First-principles data

| Formula | Symmetry | System | Theory | Remark | Result |
|---|---|---|---|---|---|
| Zn4Al3 | P63/m | (0001) surface, 6.9 Å film | r2SCAN meta-GGA | - | D(E) averaged from about 0.2 eV below to about 0.2 eV above E_F 0.453 states/eV per atom |
| Ru₂Si | C2/m, monoclinic | (001) face, 10.8-Å-thick slab | DFT (PBEsol) | - | D(E) averaged from about 0.2 eV below to about 0.2 eV above E_F 0.738 states/eV per atom |
| NbS₂ | R3̄m, rhombohedral | atomically thin sheet, layer count 2 | r²SCAN+rVV10 | - | D(E) averaged from about 0.2 eV below to about 0.2 eV above E_F 0.611 states/eV per atom |
| Ti₃ZnAl₂ | P4/mmm, tetragonal | (110) face, 7.9-Å-thick slab | HSE06 hybrid DFT | - | D(E) averaged from about 0.2 eV below to about 0.2 eV above E_F 0.842 states/eV per atom |
| Pt₂Te | P6₃/mmc, hexagonal | (0001) face, 13.0-Å-thick slab | mBEEF | - | D(E) averaged from about 0.2 eV below to about 0.2 eV above E_F 0.358 states/eV per atom |
| Pd₅Au | C2/m, monoclinic | (010) face, 16.6-Å-thick slab | mBEEF | doubtful | D(E) averaged from about 0.2 eV below to about 0.2 eV above E_F 1.774 states/eV per atom |
| Au₂Al | Fm3̄m, cubic | - | rev-vdW-DF2 | - | D(E) averaged from about 0.2 eV below to about 0.2 eV above E_F 0.337 states/eV per atom; average Fermi velocity 12.96 10⁵ m/s |
| Hf₂Ta₂C₃ | C2/m, monoclinic | (001) face, 5.3-Å-thick slab | rev-vdW-DF2 | - | D(E) averaged from about 0.2 eV below to about 0.2 eV above E_F 0.666 states/eV per atom |
| Ba₅CaMg₄ | P4/mmm, tetragonal | (101) face, 12.7-Å-thick slab | MS0 | doubtful | D(E) averaged from about 0.2 eV below to about 0.2 eV above E_F 1.134 states/eV per atom |
| RhPt5Pd4 | P4/mmm | (110) surface, 5.8 Å film | r²SCAN+SOC | - | D(E) averaged from about 0.2 eV below to about 0.2 eV above E_F 1.538 states/eV per atom |
| RhPt₃ | R3̄m, rhombohedral | (112̄0) face, 6.9-Å-thick slab | HSE06 hybrid DFT | - | D(E) averaged from about 0.2 eV below to about 0.2 eV above E_F 0.857 states/eV per atom |
| VRuRhZn | F-43m | (110) surface, 6.3 Å film | HSE06 hybrid DFT | - | D(E) averaged from about 0.2 eV below to about 0.2 eV above E_F 0.570 states/eV per atom |
| CaLaSi₂ | - | slab cut parallel to the (001) plane, thickness: approx. 13 Å, indexing: ordered cell, substitution: Sn for outermost Si | WC | - | D(E) averaged from about 0.2 eV below to about 0.2 eV above E_F 0.499 states/eV per atom |
| Ir3InAl2 | P4/mmm | (110) surface, 6.3 Å film | r2SCAN meta-GGA | - | D(E) averaged from about 0.2 eV below to about 0.2 eV above E_F 0.643 states/eV per atom |
| HfNbCoSi₂ | C2/m, monoclinic | (010) face, 5.7-Å-thick slab | r2SCAN meta-GGA | - | D(E) averaged from about 0.2 eV below to about 0.2 eV above E_F 0.776 states/eV per atom |
| Hf₄C₂SiGe | P6̄m2, hexagonal | - | HSE03 | - | D(E) averaged from about 0.2 eV below to about 0.2 eV above E_F 0.289 states/eV per atom |